First-principles data

Formula  Case  Theory  Remark  Result
pristine TiN(100)  reaction TiI4 → TiI3* + I* at a full inhibitor layer of butanethiol (bound by BuSH → C4H9S* + ½ H2; 5.6 per nm²), in-plane cell area 1.78 nm², pressure of the gas 10 Pa  transition-state theory on optB88-vdW//r²SCAN+rVV10  not checked against measurements; from a constrained structure, not a true saddle; its electronic state is in doubt; the inhibitors move aside, over an unknown barrier; the reference layer relaxed to a lower form; with estimated vibrations  Arrhenius activation energy of the surface reaction starting from the adsorbed state at 400 °C 3.64 eV; base-10 logarithm of the unimolecular rate constant from the adsorbed state in s⁻¹ at 400 °C -15.0; log10 of the reaction probability at 400 °C -29.1
methylated amorphous SiO2 (a model of SiOCH), with 2.8 Si-CH3 and 1.4 OH per nm², carrying the product of Mo(CO)6 → Mo(CO)5* + CO  reaction Mo(CO)5* + H2 → Mo(CO)5(H2) (which leaves the surface), 1.45 nm² cell, gas at 10 Pa  transition-state theory on r²SCAN+rVV10  not checked against measurements; one patch of a glass that a learned potential made; the slab may have a lower form  Arrhenius activation energy of the surface reaction starting from the adsorbed state at 250 °C 0.48 eV; log10(A / s⁻¹) for the reaction from the adsorbed state at 250 °C 11.8; base-10 logarithm of the unimolecular rate constant from the adsorbed state in s⁻¹ at 250 °C 7.1; decadic logarithm of the reverse reaction rate constant, k in s⁻¹, at 250 °C 9.4; log10 of the reaction probability at 250 °C -5.5